Calculated properties

## strontium pyrotantalate (Cmc2$_1$, orthorhombic), +1.5% uniaxial strain parallel to [010]
LDA results
calculated E$_{gap}$: 2.77 eV
observed: unstrained Sr2Ta2O7 (Cmcm): band gap 4.5 eV

## Ga2 Ge1 Ni12 Ta1 (I4/mmm, tetragonal), -1.5% (001) biaxial strain
r²SCAN results
average volume per atom: 11.2 A^3/atom

## Bi1 Fe1 O6 Sr1 Ti1 (R3, rhombohedral)
PET-OMat-S (machine-learned potential) results
remark: not the ground state
elastic tensor component C$_{44}$: 46.28 GPa
Voigt-Reuss-Hill Poisson ratio ν$_{VRH}$: 0.275
polycrystalline longitudinal sound velocity: 5.271 km/s
polycrystalline transverse sound velocity: 2.936 km/s
Debye temperature Θ$_D$ from the average sound velocity: 416.6 K

## Co1 Hf3 Sb2 Sc3 (P$\bar{6}$2m, hexagonal)
LDA results
average volume per atom: 20.0 A^3/atom

## Be2 Hg3 S1 Se4 (R3m, rhombohedral)
MACE-MPA-0 (machine-learned potential) results
elastic tensor component C$_{44}$: 12.91 GPa
Voigt-Reuss-Hill Poisson ratio ν$_{VRH}$: 0.391
polycrystalline longitudinal sound velocity: 3.183 km/s
polycrystalline transverse sound velocity: 1.349 km/s
Debye temperature Θ$_D$ from the average sound velocity: 157.0 K

## Co7 Mn1 (P$\bar{6}$m2, hexagonal)
MEAM (force field) results
Hill shear modulus: 77.81 GPa
E$_{Hill}$: 205.7 GPa
elastic tensor component C$_{11}$: 306.6 GPa
elastic tensor component C$_{12}$: 144.7 GPa
elastic tensor component C$_{13}$: 128.2 GPa
elastic tensor component C$_{33}$: 318.9 GPa

## In3 Ni12 Sn1 (P4/mmm, tetragonal)
SevenNet-l3i5 (machine-learned potential) results
E$_{form}$: -0.11 eV per atom

## Al3Cu4 (I4/mmm)
SCAN results
remark: doubtful: it includes the strain energy of another functional's geometry
E$_{form}$: -0.25 eV per atom

## LuCuSSe (C2/m)
TM results
calculated min. direct gap: 1.319 eV

## F1 I1 Te1 Zr1 (P1, triclinic)
PET-MAD-S 1.6+D3(BJ) (machine-learned potential) results
Hill shear modulus: 19.48 GPa
E$_{Hill}$: 49.53 GPa
maximum phonon frequency at Γ (simulation cell): 383.2 cm⁻¹
total energy with respect to the R3m configuration with 40% unlike-atom pairs: 13.94 meV per atom
Voigt-Reuss-Hill Poisson ratio ν$_{VRH}$: 0.271

## MnGa2Al6 (P-62m), P-62m order with 67% unlike pairs
SOGGA results
remark: not the ground state; doubtful
E$_{form}$: -0.01 eV per atom

## Ge1 La1 Mn1 (P4/nmm, tetragonal), +1% uniaxial strain parallel to [001]
PBEsol results
total magnetic moment per atom: 0.62 μB per atom

## Al6 Si5 (R$\bar{3}$c, rhombohedral)
r²SCAN results
effective mass of electrons: 0.25 mₑ

## Cr3Si-type trimolybdenum silicide, -4.5% uniaxial strain parallel to [001]
PBEsol results
remark: doubtful
near-Fermi-level density of states (DOS, window half-width ≈ 0.2 eV): 0.496 states/eV per atom

## Ba3 Cd1 O4 (Cmmm, orthorhombic)
HSE06 results
remark: doubtful: two programs disagree under PBEsol
mean nearest-neighbor separation: 2.433 Å
unit cell dimension a: 7.742 Å

## Fe3 Ir1 (Immm, orthorhombic)
PBEsol results
total magnetic moment per atom: 2.07 μB per atom

## Al2 Fe3 Ti1 (P4/mmm, tetragonal)
PBEsol results
B$_0$: 193 GPa

## Ti4AuIn3 (P4/mmm)
HSE06 results
near-Fermi-level density of states (DOS, window half-width ≈ 0.2 eV): 0.603 states/eV per atom

## Heusler FeCo$_2$Ge
LAK results
near-Fermi-level density of states (DOS, window half-width ≈ 0.2 eV): 0.146 states/eV per atom
electron spin polarization in an energy window around E$_F$: 99.53 %
maximum atom-resolved spin moment: 3.131 Bohr magnetons

## Al3 Si2 Y2 (C2/m, monoclinic)
PBEsol results
near-Fermi-level density of states (DOS, window half-width ≈ 0.2 eV): 0.297 states/eV per atom

## C1 Cl3 F3 Sn1 (C2/m, monoclinic)
r2SCAN+D3(BJ) results
average nearest-neighbor distance at the 4-coordinate Sn site: 2.283 Å

## Mn2Al (I4/mmm), -1% biaxial strain in the (110) plane
MACE-MPA-0 (machine-learned potential) results
ΔE vs. the undeformed cell: 2.152 meV per atom
mean in-plane stress σ$_∥$ (positive = tensile): -3.058 GPa

## ZrAl3-type Pd$_3$In (I4/mmm, tetragonal)
WC results
remark: doubtful: the average over energy may be far from the value at the Fermi level itself, and can even change the other way
near-Fermi-level density of states (DOS, window half-width ≈ 0.2 eV): 0.439 states/eV per atom

## TlNbO4 (P2/c)
HSE06 results
calculated E$_{gap}$: 3.63 eV